Within HSE, Bi2Pa2NpHfO12 (Pm) is found to have a density of 10.42 g/cm³ and an energy above competing phases of 45 meV/atom.
WFeBi2 (C2/m) was studied in r²SCAN+rVV10, where its density equals 12.04 g/cm³, its energy above competing phases equals 230 meV/atom, its cohesive energy equals 4.37 eV/atom and its states at Fermi level equals 0.50 per eV per atom.
CaAg2WS4 (Imma, No. 74) was studied in r²SCAN, where its density equals 5.28 g/cm³, its energy above competing phases equals 272 meV/atom, its cohesive energy equals 4.18 eV/atom and its states at Fermi level equals 0.24 per eV per atom.
Within r²SCAN, Sr2Y2O5 (Pnnm) is found to have a density of 5.25 g/cm³, an energy above competing phases of 23 meV/atom and a cohesive energy of 6.35 eV/atom.